DFT results

Crystal; Space group; System; Method; Workfunction [eV]
Pd3Au3Cu2; No. 71; (100)-oriented surface, 3.9 Å film; vdW-DF3-opt2; 5.4
Nb5W4Al; P4/mmm; (101) surface, 6.4 Å film; HSE06; 3.8
Ag4Al3; R3m; (11-20) surface, 7.3 Å film; PBEsol; 4.3
U2AsN2; No. 164; (11-20)-oriented surface, 7.6 Å film; LDA; 3.3